formula  symmetry  case  functional  remark  result
Pca2₁ ZrO2 with 3.12% Mg on cation sites, compensated by vacancies on 1.56% of O sites  -  (111) film at -3% biaxial strain, one quasi-random Zr31MgO63 cell  r²SCAN+rVV10  -  theoretical density 6.107 g/cm3; effective IR-active phonon frequency 313 cm⁻¹
t-phase ZrO2 (P42/nmc) with 3.12% Ca (cation-site basis) and 1.56% compensating O vacancies (O-site basis)  -  clamped to the polar phase's (111) plane at -3% biaxial strain, in its own lowest orientation, one quasi-random Zr31CaO63 cell  r²SCAN+rVV10  the tetragonal cell is distorted, and is tetragonal only on average  theoretical density 5.865 g/cm3; effective IR-active phonon frequency 256 cm⁻¹
N1 Ta1  No. 225  randomly distributed Al_Ta substitutional defects, 12.0 per 100 lattice sites, or 24% of the Ta sites  DFT-PBEsol  the perfect host distorts too  calculated density 13.1 g/cm3; (V − V_perfect)/V_perfect at equal number of lattice sites (uncertainty ≥ 0.5 pp) -4.2 %
a-W39Si23N38  -  without spin  PBEsol on rescaled r²SCAN cells  not checked against measurements; a learned potential made the glass  mass density, ρ 11.07 g/cm3